When NaCl-type scandium monoselenide is calculated with PBEsol, the formation energy from the elements is -1.68 eV atom⁻¹.